Simulation summary

pyrochlore Cd₂Ru₂O₇ by r2SCAN → energy by which FM order is favored over the best competing order -129 meV per magnetic atom
Ba2TaO5 in P-1 by r2SCAN (remark: the magnetic order is undecided) → energy by which FM order is favored over the best competing order 0.0 meV per magnetic atom
Ru₂VO₄F₂ in No. 31 by r²SCAN+U → energy by which FM order is favored over the best competing order -23 meV per magnetic atom
Mn₃CSb in No. 166 by r2SCAN → energy by which FM order is favored over the best competing order -185 meV per magnetic atom
Mn₂VS₄ in No. 65 by r²SCAN+rVV10 (remark: the magnetic order is undecided) → energy by which FM order is favored over the best competing order -25.7 meV per magnetic atom
Y2BeSi2 in Amm2 by r2SCAN → energy by which FM order is favored over the best competing order 13 meV per magnetic atom
FeS in No. 13 by r2SCAN → energy by which FM order is favored over the best competing order -153 meV per magnetic atom
ZnRuF₇ in No. 147 by r²SCAN+rVV10 → energy by which FM order is favored over the best competing order -3 meV per magnetic atom
K₅Ba₄Ru₂Nb₈O₃₀ in No. 83 by r2SCAN (remark: the magnetic order is undecided) → energy by which FM order is favored over the best competing order -4 meV per magnetic atom
Cr₂CN in No. 12 by r2SCAN → energy by which FM order is favored over the best competing order -76 meV per magnetic atom
CaFeScO₄ in No. 14 by r²SCAN+U → energy by which FM order is favored over the best competing order -50 meV per magnetic atom
Fe₃AlC in No. 166 by r2SCAN → energy by which FM order is favored over the best competing order -82 meV per magnetic atom
Ti₁₅CrAl₁₆ in No. 123 by r2SCAN → energy by which FM order is favored over the best competing order 86 meV per magnetic atom
Mn₂VO₅ in No. 15 by r²SCAN+U → energy by which FM order is favored over the best competing order -12 meV per magnetic atom
TiP₃N₆ in No. 15 by r²SCAN+rVV10 (remark: the magnetic order is undecided) → energy by which FM order is favored over the best competing order 2 meV per magnetic atom
Mn₆RuSn in No. 83 by r2SCAN → energy by which FM order is favored over the best competing order -168 meV per magnetic atom